Calculated properties

Crystal; Space group; Method; Result
Ni8Si2As; Immm; r²SCAN; ρλ figure of merit along the worst transport axis 22.4 ×10⁻¹⁶ Ω m²
Pt-In-Sn compound Pt₂InSn₂; P6₃/mmc, #194; r²SCAN; ρλ figure of merit along the worst transport axis 24.6 ×10⁻¹⁶ Ω m²
Mn-Pt compound MnPt₃; I4/mmm, #139; r²SCAN; ρλ figure of merit along the worst transport axis 13.1 ×10⁻¹⁶ Ω m²
Sc6C3S; P21/m; r²SCAN; "ρλ figure of merit along the worst transport axis 163 ×10⁻¹⁶ Ω m²; spin polarization P of the electric current 22 %"